Computed values

Ag<sub>5</sub>ZnGa<sub>4</sub> (space group C2/m, monoclinic) / r2SCAN / formation energy per atom: 0.07 eV atom⁻¹